First-principles data

We ran r²SCAN+rVV10 on a full inhibitor layer of ethanethiol (bound by EtSH → C2H5S* + ½ H2) on clean Ru(0001) surface (1.57 nm² slab cell, inhibitor loading 6.3 molecules/nm²) and found that its mean length of the S-Ru bonds to the surface is 2.36 Å, its mean Bader charge of a molecule's largest adsorbed fragment is -0.34 e and its change in the cell's dipole moment from the uninhibited surface (positive if its positive end points outward) is 1.90 e Å.